When CoNiAs (Amm2) is calculated with r2SCAN, the net magnetic moment μ is 0.0 μ_B/atom.
When lead(II) pyrovanadate (P2_1/c, #14) is calculated with r2SCAN+U, the net magnetic moment μ is 0.0 μ_B/atom.
We ran G₀W₀@r2SCAN on Pb2Y2O7 (Fd-3m) and found that its G0W0 onset of fast impact ionisation for electrons is 8.3 eV, its onset of fast hole impact ionization (II) in one-shot GW is 4.4 eV, its hot-electron lifetime 15 eV above the conduction band edge (G0W0) is 1.33 fs and its calculated G₀W₀ bandgap Eg entering the impact ionisation rates is 2.51 eV.
We ran r2SCAN on chalcopyrite TlCuS2 (I-42d) and found that its mass density is 6.19 g/cc, its ΔE vs. competing phases is 1 meV/atom, its cohesive energy per atom is 3.29 eV/atom and its electronic density of states at the Fermi level N(EF) is 0.02 per eV per atom. In experiments on it, the density is 6.07 g/cm³ (chalcopyrite).
When OsSi2Th2 (C2/m, #12) is calculated with r2SCAN+rVV10, the mass density is 10.98 g/cc, the ΔE vs. competing phases is 49 meV/atom, the cohesive energy per atom is 6.89 eV/atom and the electronic density of states at the Fermi level N(EF) is 0.58 per eV per atom.
When interstitial C in Ni7B3 (P63mc) is calculated with r2SCAN, the binding energy of an extra carbon atom to the host lattice is -2.02 eV, the relaxation volume Ω_rel of an interstitial carbon atom is 8.0 Å3 and the change in total magnetization of the cell upon insertion of one C atom is 0.00 Bohr magnetons.
We ran r2SCAN+rVV10 on the (010) ordered Ba0.5Ca0.5TiO3 surface (Amm2, #38) and found that its ionization potential (IP) is 6.3 eV.
We ran RPBE on the (010) BaCaNi surface (P2_1/m, #11) and found that its DFT-RPBE CO adsorption energy is -1.88 eV.